HSE12s predicts that the neutral point defect $\mathrm{V_{Rh}}$ (site 1 of 3) in Pt$_{2}$Rh$_{5}$ [I4/mmm] (35-atom cell) has an average DOS within approximately ±0.4 eV of the Fermi level of 0.948 states/eV per atom.
mBEEF gives the point defect $\mathrm{Bi_{Cd}}$ (site 3 of 3) in Cd$_{5}$MgTe$_{6}$ [P2] (1 in 10) (remark: doubtful: it includes the strain energy of another functional's geometry) a substitution energy E$_{sub}$ of 2.18 eV.
r2SCAN+rVV10+SOC gives NScZr$_{3}$ [Pm-3m] an average DOS within approximately ±0.4 eV of the Fermi level of 0.863 states/eV per atom.
HISS gives a 2D sheet of CoCl$_{3}$ (cobalt trichloride) [C2/m] (3 layers) an EA of 4.84 eV.
GGA-PBEsol predicts that Te substituting for S (site 1 of 3) in a sheet of Pt2S3Se (5.56% Te) (remark: doubtful) has an E$_{vac}$ − E$_{VBM}$ of 5.89 eV.
r²SCAN gives the (100) Al$_{2}$Fe$_{8}$Si surface [C2/m] (5.0 Å film) (remark: doubtful: it includes the strain energy of another functional's geometry) a surface formation energy of 2.03 J/m^2.
r²SCAN predicts that MgScY [P4/nmm] has a cell volume per atom of 26.8 Å^3/atom.
r²SCAN predicts that the neutral point defect $\mathrm{Cu_{i}}$ in AlBaFGe [P4/nmm] (32-atom cell) has a largest host-atom relaxation distance of 0.442 angstrom.
r²SCAN gives the (11-20) CCrGaNb surface [P6$_{3}$mc] (7.5 Å film) (remark: doubtful: the cells may be in different spin or electronic states, so their differences needn't come from the stated change) a surface formation energy of 2.10 J/m^2.
TASK predicts that a substitutional vanadium impurity at the calcium site in CaAl$_{2}$O$_{4}$ (calcium monoaluminate) [P2$_{1}$/m] (1 in 4) has a net μ$_{spin}$ per cell of 2.999 μB and a highest spin moment of any atom of 2.771 μB.
GGA-PBEsol gives the neutral point defect $\mathrm{Cu_{Ta}}$ in CuGe$_{2}$Ta [P4/nmm] (32-atom cell) an average DOS within approximately ±0.4 eV of the Fermi level of 0.257 states/eV per atom.
MACE-MPA-0 (machine-learned potential) gives Au$_{2}$Nb$_{5}$Zr [P-4m2] a Hill-averaged shear modulus G$_{H}$ of 61.67 GPa, a Hill Young's modulus E$_{H}$ of 163.2 GPa, a highest phonon frequency at q = 0 for the cell used in the calculation of 153.5 cm⁻¹, an enthalpy of mixing ΔH$_{mix}$ from the Pm-3n end members Nb$_{3}$Au and Zr$_{3}$Au of 19.55 meV atom⁻¹, a Poisson's ratio (Voigt–Reuss–Hill average) of 0.324 and an isotropic aggregate V$_{P}$ of 4.675 km s⁻¹.
GGA-PBEsol gives Cu2ZnSiTe4 [P1] a cell volume per atom of 26.0 Å^3/atom.
HSE predicts that the point defect $\mathrm{Ge_{Al}}$ (4-fold site) in Ag$_{4}$Al$_{3}$Sr$_{2}$Zn [P-4m2] (1 in 12) has a substitution energy E$_{sub}$ of -0.18 eV.
PET-OMat-S (machine-learned potential) gives the point defect $\mathrm{Cd_{Ga}}$ in GaNi$_{9}$Sr$_{2}$ [Cmmm] (1 in 4) a substitution energy E$_{sub}$ of 1.20 eV.
r²SCAN predicts that the point defect $\mathrm{Te_{I}}$ in Br$_{3}$Cu$_{2}$HgI [P1] (1 in 5) has a net μ$_{spin}$ per cell of 1 μB and a highest spin moment of any atom of 0.169 μB.